{"formula": "HfSiO4", "sg": "I4_1/amd", "case": "vacancy-P pair (V(O)–P(Si)), charge state +1", "xc": "DFT-r2SCAN", "remark": "such values missed their lab check", "initial-state O 1s binding-energy shift from the perfect crystal (one atom 3.4 Å from the defect's centre) [eV]": 0.27, "initial-state O 1s binding-energy shift from the perfect crystal (mean over 2 atoms 3.6 Å from the defect's centre) [eV]": 0.32, "initial-state O 1s binding-energy shift from the perfect crystal (one atom 4.0 Å from the defect's centre) [eV]": 0.48, "initial-state Si 2p binding-energy shift from the perfect crystal (one atom 4.6 Å from the defect's centre) [eV]": 0.46, "initial-state O 1s binding-energy shift from the perfect crystal (one atom 4.7 Å from the defect's centre) [eV]": 0.55}
{"formula": "hexagonal La2O3", "sg": "P-3m1", "case": "vacancy-Ge pair (V(O)–Ge(La)), charge state +1, at the O site coordinated by 4 La at 2.37–2.45 Å", "xc": "DFT-r2SCAN", "remark": "such values missed their lab check", "initial-state O 1s binding-energy shift from the perfect crystal (one atom 2.2 Å from the defect's centre) [eV]": 0.60, "initial-state O 1s binding-energy shift from the perfect crystal (mean over 2 atoms 2.7 Å from the defect's centre) [eV]": 0.56, "initial-state O 1s binding-energy shift from the perfect crystal (mean over 2 atoms 3.2 Å from the defect's centre) [eV]": -0.21, "initial-state O 1s binding-energy shift from the perfect crystal (mean over 2 atoms 3.3 Å from the defect's centre) [eV]": 0.21, "initial-state O 1s binding-energy shift from the perfect crystal (one atom 3.6 Å from the defect's centre) [eV]": 0.26, "initial-state O 1s binding-energy shift from the perfect crystal (one atom 4.4 Å from the defect's centre) [eV]": -0.22}